Calculated properties

[ωB97X-D3(BJ)] gaseous RuF, name: ruthenium monofluoride: zero-point energy = 0.034 eV, harmonic wavenumber = 542 cm-1
[ωB97X-D3(BJ)] gaseous Zn(Me-amd)⁻, singlet, rearranged, anion of: (N,N'-dimethylacetamidinato)zinc: zero-point energy = 3.536 eV
[ωB97X-D3(BJ)] gaseous SeOCl, name: chlorooxoselenium: zero-point energy = 0.102 eV
[ωB97X-D3(BJ)] gaseous Rh(dmae)2⁻, singlet, anion of: bis(2-dimethylaminoethoxo)rhodium: zero-point energy = 7.865 eV
[ωB97X-D3(BJ)] gaseous AlMe(Me-amd)⁻, singlet, anion of: (N,N'-dimethylacetamidinato)(methyl)aluminium: zero-point energy = 4.504 eV
[ωB97X-D3(BJ)] gaseous Mo(SiH3)F5⁻, doublet, anion of: pentafluoro(silyl)molybdenum: zero-point energy = 0.970 eV
[ωB97X-D3(BJ)] gaseous RhCp(PF3)⁻, doublet, anion of: (cyclopentadienyl)(trifluorophosphine)rhodium: zero-point energy = 2.518 eV
[ωB97X-D3(BJ)] gaseous Pd(allyl)(OH)⁻, doublet, anion of: (allyl)(hydroxo)palladium: zero-point energy = 2.192 eV
[ωB97X-D3(BJ)] gaseous BCl(OtBu)⁺, singlet, cation of: (tert-butoxo)chloroboron: zero-point energy = 3.566 eV
[ωB97X-D3(BJ)] gaseous RhO(OH)⁻, quartet, anion of: hydroxooxorhodium: zero-point energy = 0.379 eV
[ωB97X-D3(BJ)] gaseous Fe(C2Me2)(CO)3⁺, quartet, cation of: (2-butyne)tricarbonyliron (remark: a ground state's spin is unsure): zero-point energy = 2.954 eV
[ωB97X-D3(BJ)] gaseous SF5⁻, singlet, anion of: sulfur pentafluoride: zero-point energy = 0.342 eV, lowest harmonic wavenumber = 246 cm-1, highest harmonic wavenumber = 814 cm-1
[ωB97X-D3(BJ)] gaseous SiF2(NHMe)⁺, singlet, cation of: difluoro(methylamido)silicon: zero-point energy = 1.703 eV
[ωB97X-D3(BJ)] gaseous TaF5(NMe3)⁻, doublet, anion of: pentafluoro(trimethylamine)tantalum: zero-point energy = 3.628 eV
[ωB97X-D3(BJ)] gaseous GeMe2F, name: fluorodimethylgermanium: zero-point energy = 2.040 eV
[ωB97X-D3(BJ)] gaseous SeOBr2⁺, doublet, cation of: dibromooxoselenium: zero-point energy = 0.112 eV
[ωB97X-D3(BJ)] gaseous ZrH2F2, name: difluorodihydridozirconium: zero-point energy = 0.432 eV, lowest harmonic wavenumber = 164 cm-1, highest harmonic wavenumber = 1760 cm-1
[ωB97X-D3(BJ)] gaseous NH2, name: amino radical: zero-point energy = 0.522 eV
[ωB97X-D3(BJ)] gaseous SiH2(NiPr2)⁺, singlet, cation of: (diisopropylamido)dihydridosilicon: zero-point energy = 5.839 eV
[ωB97X-D3(BJ)] gaseous RhOF⁻, quartet, anion of: fluorooxorhodium: zero-point energy = 0.102 eV
[ωB97X-D3(BJ)] gaseous GaF3(NCMe)⁺, doublet, cation of: (acetonitrile)trifluorogallium: zero-point energy = 1.452 eV
[ωB97X-D3(BJ)] gaseous SiH(NHtBu)⁻, doublet, anion of: (tert-butylamido)hydridosilicon (remark: more diffuse functions might bind the anion more; the ion is at best metastable): zero-point energy = 3.933 eV
[ωB97X-D3(BJ)] gaseous MoCp2(OMe), name: bis(cyclopentadienyl)(methoxo)molybdenum: zero-point energy = 5.791 eV
[ωB97X-D3(BJ)] gaseous HfBr3, name: hafnium tribromide: zero-point energy = 0.059 eV